gas-phase dissociation SnMe(OMe)3 → Sn(OMe)3 + CH3 | r²SCAN-D4//ωB97X-D3(BJ) (remark: not checked against measurements) | bond dissociation energy (BDE) at 0 K 2.48 eV
the aqueous cleavage of the Si-Ge bond of SiHF2-GeH3 (a cluster model of SiGe) by HF, 3 further explicit waters, etchant at 1 mol/L, associative path | DLPNO-CCSD(T)/CBS//B3LYP-D4 plus ωB97M-V/SMD solvation (remark: this method missed its lab check; in ωB97M-V/SMD it lies below a neighboring minimum, so is no barrier from that side) | activation free energy ΔG‡ from the isolated reactants to TS1 at 25 °C (H transfer with formation of the Si-F bond) 33.7 kJ/mol